Simulation summary

We ran GGA-PBEsol on the band of the umbrella of CH3 bonded to N (mixed with the antisymmetric deformation of CH3 bonded to N; 7 modes per cell) at the reacting site after the step Hf(NMe2)4 → Hf(NMe2)3* + NMe2* on bare iridium (111) substrate (A_cell = 1.0 nm²) (remark: such values missed their lab check in r2SCAN+rVV10; the product may have lower forms) and found that its intensity-weighted harmonic frequency ΣI_iω_i/ΣI_i is 1370 cm-1.
We ran DD-r2SCAN + one-dimensional multiphonon theory with HSE06 coupling on the hydrogen-aluminum pair (H(i)–Al(Si)) in β-silicon nitride (net spin moment: 0 μB for charge 0, 1 μB for charge -1, metastable defect configuration for charge -1) (remark: one charge is never the lowest (negative U); from an extrapolated curve; such values missed their lab check badly, and real capture can be far faster) and found that its electron-capture cross section of the 0 charge state at 300 K, direct multiphonon process is 2.1e-15 cm².